Computed values

compound  system  theory  remark  result
initially clean Si(100)-p(2×2) (asymmetric dimers) with 8.5 H/nm² added  recoil ejection of H from the surface, outermost H atom with 1 H-Si bond to the surface, recoil along the outward surface normal, 1.18 nm² cell, 0 K  RPBE on r²SCAN geometries  the same calculation in r2SCAN missed its lab check on differences between elements' cohesive energies  energy to remove a neutral H atom to infinity without relaxation 3.35 eV
aminated monoclinic HfO2(001), with 3.8 bridging NH2 and 3.8 bridging OH per nm², then modified (NH2 replaced by Cl: 3.8 per nm²)  recoil ejection of HfCl from the surface, collective kick of the HfCl unit (shared ligands in) along the surface normal, outward, 5 Hf–O and 1 Cl–Hf bonds to the surface, Hf at −2.26 Å relative to the highest atom, 1.06 nm² cell, 0 K  HSE06 on r²SCAN geometries  not checked against measurements  unrelaxed removal energy of neutral HfCl (all atoms fixed) 19.94 eV
one-layer MoS$_{2}$ bearing 2.9 added F atoms per nm²  recoil ejection of MoF3S from the surface, MoF$_{3}$S launched as a whole along the outward normal, its Mo having 1 bond to surface S and lying 1.57 Å below the outermost atom, 1.40 nm² surface cell, T = 0 K  HSE06 on r²SCAN geometries  not checked against measurements  unrelaxed removal energy of neutral MoF$_{3}$S (all atoms fixed) 1.55 eV
H-passivated Ge(110) (one H per top-layer Ge)  recoil ejection of H from the surface, outermost H atom with 1 H-Ge bond to the surface, recoil along the outward surface normal, 1.36 nm² cell, 0 K  PBEsol on r²SCAN geometries  the same calculation in r2SCAN missed its lab check on differences between elements' cohesive energies  energy to remove a neutral H atom to infinity without relaxation 3.14 eV